Computed values

Pb4Sn4Se2Te3S3 (C2/m)
functional: PET-OMAD-S (machine-learned potential)
Voigt–Reuss–Hill shear modulus: 24.54 GPa
isotropic Young's modulus in the Voigt–Reuss–Hill (VRH) scheme: 62.88 GPa
maximum phonon frequency at Γ (simulation cell): 184.3 1/cm
Hill-averaged Poisson ratio: 0.281
longitudinal sound speed in the polycrystalline material: 3.361 km s⁻¹
speed of sound (shear waves, polycrystal): 1.854 km s⁻¹